First-principles data

Ti$_{2}$NbO$_{6}$ (P$\bar{3}$1m); DFT-r2SCAN; surface energy of the lowest termination of the easiest face: 0.87 J/m²